Calculated properties

According to r²SCAN+rVV10, SrAgScTe2Se (space group Cmcm) has a mh* (∥ a) of 0.20 m₀, a b-axis hole mass mh,b of 0.63 m₀ and an effective hole mass along the crystallographic c axis of 1.2 m₀.
At the DFT (r2SCAN) level, InIrS (space group Pmn2₁, #31) shows an effective hole mass along the crystallographic c axis of 0.59 m₀, a b-axis hole mass mh,b of 0.68 m₀ and a mh* (∥ a) of 5.6 m₀.